First-principles data

| crystal | space group | system | functional | remark | result | lab value |
|---|---|---|---|---|---|---|
| Hg3SSeTe | #156 | (11-20) facet, 6.7 Å thick film | DFT (PBEsol) | doubtful: it includes the strain energy of another functional's geometry | surface energy γ 0.2 J/m2 | - |
| ReMoW2S8 | #25 | Ta_{W} (site 1 of 2), 1 in every 4 substituted | MACE-MPA-0 (machine-learned potential) | doubtful: it includes the strain energy of another functional's geometry | energy of substitution -1.0 eV | - |
| RuMoSi | #216 | (110) facet, 6.1 Å thick film | DFT (LDA) | doubtful: it includes the strain energy of another functional's geometry | surface energy γ 2.9 J/m2 | - |
| Ge5C | P-62m | As substituting for C, 25% As | DFT (PBEsol) | doubtful | density of states within about 0.4 eV of the Fermi energy 0.185 states/eV per atom | - |
| SnSiS3 | #161 | - | DFT (PBEsol) | doubtful | CBM effective mass 0.76 m_0 | - |
| Ga2In2PAs3 | #160 | (11-20) facet, 4.1 Å thick film | DFT (r2SCAN) | - | theoretical VBM–CBM gap 1.9 eV | - |
| WSeTe | #164 | neutral V_{Se}, supercell size: 24 atoms | rev-vdW-DF2 | - | avg. 1NN radial relaxation around the defect (+ outward, − inward) -0.114 Å; displacement d_max of the most displaced host atom 0.136 Å | - |
| Ni2PtCo2 | #160 | (11-20) facet, 5.1 Å thick film | DFT (r2SCAN) | doubtful: it includes the strain energy of another functional's geometry | surface energy γ 2.1 J/m2 | - |
| B1 zirconium nitride | - | - | DFT (PBE) | - | lattice parameter a 4.595 Å; volumetric mass density 7.206 g/cm^3; average nearest-neighbor distance 2.297 Å; average distance d_avg from N to the 6 nearest atoms 2.297 Å | a = 4.61 Å (rock salt), density = 7.32 g/cm³ (theoretical density) |
| hexagonal cadmium selenide | - | (11-20) facet, 4.3 Å thick film | revTPSS | - | IP 6.0 eV | CdSe (wurtzite, P63mc): ionisation energy = 6.62 eV (photothreshold) |
| SrSi6N8 | #44 | C_{N} (site 1 of 3), C doping level: 12.5% | DFT (PBEsol) | - | net μ_spin per cell 1 μB; largest local magnetic moment (spin contribution) 0.327 μB | - |
| ZnMgSe2 | - | (11-20)-oriented slab, around 10 Å in thickness | revPBE+D3(BJ) | - | theoretical VBM–CBM gap 2.4 eV | - |
| Pt2SSe2Te | #6 | N_{Se} (site 1 of 2), 1 in every 8 substituted | DFT (PBE) | - | density of states within about 0.4 eV of the Fermi energy 0.302 states/eV per atom | - |
| PbSi5 | #12 | (110) facet, 7.8 Å thick film | DFT (PBEsol) | - | average nearest-neighbor distance 2.411 Å; extent of the slab's atomic coordinates along the surface normal 7.074 Å; smallest interatomic separation 2.324 Å | - |
| Nb6O3SiC2 | C2 | - | DFT (PBE) | - | theoretical VBM–CBM gap 0.0 eV | - |
| FeB-type titanium monosilicide | - | neutral H_{i}, Si-rich case, periodic cell with 32 atoms | DFT (PBEsol) | - | E_f 0.0 eV | - |
| AuBe | P213 | (001) surface, 4.7 Å film | DFT (PBE) | doubtful: it includes the strain energy of another functional's geometry | surface energy γ 1.3 J/m2 | - |
| CuSe2 | Pnnm | (010) surface, 9.3 Å film | DFT (PBEsol) | - | density of states within about 0.2 eV of the Fermi energy 0.519 states/eV per atom | - |
| GaAlN2 | P3m1 | (11-20) surface, 6.3 Å film | SevenNet-l3i5 (machine-learned potential) | - | surface energy γ 1.9 J/m2 | - |
| Ge4Si | C2/m | (001) surface, 5.5 Å film, hydrogen-capped | DFT (PBE) | - | film thickness t between the outermost non-hydrogen atom centers 4.619 Å; closest contact distance among atoms other than hydrogen 2.403 Å | - |
| InAlN2 | #123 | - | LDA (VWN) | doubtful: it includes the strain energy of another functional's geometry | alloy formation enthalpy from the Fm-3m parent compounds AlN and InN 291.3 meV/atom | - |
| In5CuO8 | #216 | neutral V_{In} (4-fold site), supercell size: 28 atoms | DFT (PBE) | doubtful | density of states within about 0.4 eV of the Fermi energy 0.513 states/eV per atom | - |
| r-boron nitride | - | freestanding sheet, 5L | DFT (PBEsol) | doubtful | IP 5.4 eV | - |
| V3CN2 | #164 | - | DFT (PBE) | - | lattice parameter a 2.913 Å; unit-cell parameter c 7.196 Å | - |
| CdI2-type germanium diiodide | - | freestanding sheet, 2L | DFT (PBE) | - | IP 5.8 eV | - |
| SnAlLi2Sr2 | #186 | - | SevenNet-l3i5 (machine-learned potential) | - | formation energy per atom -0.3 eV per atom | - |
| Mn2STe | R3m | (11-20) surface, 4.2 Å film | DFT (PBEsol) | - | IP 4.6 eV | - |
| 4H-cadmium iodide | #186 | S_{I} (site 1 of 2), 1 in every 16 substituted | PBE+D3 | doubtful: it includes the strain energy of another functional's geometry | energy of substitution 2.0 eV | - |
| Zr4CN | #65 | - | DFT (PBE) | doubtful: it includes the strain energy of another functional's geometry | formation energy per atom -1.0 eV per atom | - |
| L12 FePd3 | - | (111) facet, 11.0 Å thick film | DFT (LDA) | - | largest local magnetic moment (spin contribution) 3.258 μB | - |
| calcium magnesium oxide | #123 | - | DFT (PBE) | - | volumetric mass density 3.309 g/cm^3; average nearest-neighbor distance 2.293 Å; average distance d_avg from Ca to the 6 nearest atoms 2.295 Å; average distance d_avg from Mg to the 6 nearest atoms 2.295 Å | - |
| SnSiO4 | P21 | - | DFT (PBEsol) | - | theoretical maximum gap around the Fermi energy 2.867 eV; theoretical HOMO-LUMO gap 2.867 eV | - |